First-principles data

Task: estimate the r2SCAN result for an In atom (bonded to 5 O at 2.06 to 2.23 Å) in amorphous In-Ga-O with In:Ga = 1:2 (undefected host, quenched structure no. 1) (remark: such values missed their lab check, which had only other elements; a learned potential made the glass).
Answer: ¹¹⁵In NQCC (C_Q) 267 MHz and asymmetry parameter η of the electric field gradient tensor 0.52

Task: estimate the HSE06 on r2SCAN geometries result for an In atom (bonded to 5 O; 2.91 Å from the defect) at interstitial H (charge +1; as a hydroxyl; nearest metals Zn at 2.3 Å, Zn at 2.4 Å, Zn at 2.4 Å, Zn at 2.5 Å and Zn at 2.9 Å) in amorphous In-Zn-O with In:Zn = 1:5 (remark: such values missed their lab check, which had only other elements; a learned potential made the glass; includes a lasting rearrangement of the glass; the sign means little, as η is near 1).
Answer: ¹¹⁵In NQCC (C_Q) -80 MHz

Task: estimate the r2SCAN result for an In atom (bonded to 5 O; 2.75 Å from the defect) at interstitial H (charge +1; as a hydroxyl; nearest metals Ga at 2.3 Å, Ga at 2.4 Å, Ga at 2.6 Å, Zn at 2.7 Å and In at 2.7 Å) in amorphous In-Ga-Zn oxide (In:Ga:Zn = 2:2:1) (remark: such values missed their lab check, which had only other elements; a learned potential made the glass; the sign means little, as η is near 1).
Answer: ¹¹⁵In NQCC (C_Q) -115 MHz and asymmetry parameter η of the electric field gradient tensor 0.99

Task: estimate the LAK on r2SCAN geometries result for an In atom (bonded to 6 O; 3.64 Å from the defect) at an O vacancy holding one H (charge -1; as H on metal; the missing O was bonded to 1 In, 2 Ga and 1 Zn; nearest metals Zn at 1.6 Å, In at 2.0 Å, Ga at 2.3 Å, In at 3.2 Å and Ga at 3.4 Å) in amorphous InGaZnO4 of low density (5.24 g/cm³) (remark: such values missed their lab check, which had only other elements; a learned potential made the glass; it may ionize in a larger cell; metals trap two of the electrons, and in HSE06 such forms are almost never as stable as charge +1).
Answer: ¹¹⁵In NQCC (C_Q) 266 MHz

Q: What does r2SCAN give for an In atom (bonded to 6 O; 2.58 Å from the defect) at interstitial H (charge -1; as a hydroxyl; nearest metals Zn at 2.4 Å, In at 2.5 Å, Zn at 2.6 Å, In at 2.6 Å and Zn at 2.8 Å) in amorphous In-Zn-O with In:Zn = 1:3 (remark: such values missed their lab check, which had only other elements; a learned potential made the glass; metals trap two of the electrons, and in HSE06 such forms are almost never as stable as charge +1; includes a lasting rearrangement of the glass)?
A: The ¹¹⁵In NQCC (C_Q) is 204 MHz and the asymmetry parameter η of the electric field gradient tensor is 0.09.

Task: estimate the r2SCAN result for an In atom (bonded to 5 O; 3.39 Å from the defect) at an O vacancy (charge +2; the missing O was bonded to 2 In, 1 Ga and 1 Zn; nearest metals Ga at 2.1 Å, Zn at 2.4 Å, In at 2.4 Å, In at 2.6 Å and Ga at 3.2 Å) in non-crystalline In–Ga–Zn oxide with [In]:[Ga]:[Zn] = 2:1:2 (remark: such values missed their lab check, which had only other elements; a learned potential made the glass).
Answer: ¹¹⁵In NQCC (C_Q) 170 MHz and asymmetry parameter η of the electric field gradient tensor 0.23

Task: estimate the r2SCAN result for an In atom (bonded to 5 O at 2.04 to 2.18 Å) in amorphous In2O3 (defect-free, quenched sample 2) (remark: such values missed their lab check, which had only other elements; a learned potential made the glass).
Answer: ¹¹⁵In NQCC (C_Q) 265 MHz and asymmetry parameter η of the electric field gradient tensor 0.40

Task: estimate the HSE06 on r2SCAN geometries result for an In atom (bonded to 5 O; 3.27 Å from the defect) at interstitial H (charge -1; as H on metal; nearest metals Zn at 1.7 Å, In at 2.0 Å, Ga at 2.7 Å, In at 3.2 Å and In at 3.3 Å) in non-crystalline In–Ga–Zn oxide with [In]:[Ga]:[Zn] = 2:1:1 (remark: such values missed their lab check, which had only other elements; a learned potential made the glass; usually not the lowest form at this charge).
Answer: ¹¹⁵In NQCC (C_Q) -322 MHz